Computed values

Q: What does r²SCAN give for V_Si near the Si3N4/Si(111) interface (4.6 Å into Si from interface 1, 4-fold Si-coordinated site) (remark: one site in one model; one charge is only metastable; a nearby site is lower; a lower state of another sort isn't counted; not converged with the cell's size; the same calculation in HSE06 missed its lab check)?
A: The -1/-2 trap level above the silicon valence band edge is 1.06 eV.

Q: What does r²SCAN give for P_Si near the SiO2/Si(001) interface (2.7 Å deep in Si, measured from interface 1) (remark: one site in one model; includes a wider rearrangement of the stack; the same calculation in HSE06 missed its lab check)?
A: The +1/0 trap level above the silicon valence band edge is 0.34 eV.